DFT results

When ReSi₅N₈ [No. 1] (intermediate pair configuration) is calculated with DFT-HSE06, the calculated max. energy gap near EF is 1.549 eV and the calculated energy gap between occupied and unoccupied states is 1.549 eV.
We ran DFT-HSE06 on Br_Se in Ba₂Ag₂SeTeF₂ [No. 99] (1 in every 4 substituted) and found that its calculated max. energy gap near EF is 1.860 eV and its calculated energy gap between occupied and unoccupied states is 0.000 eV.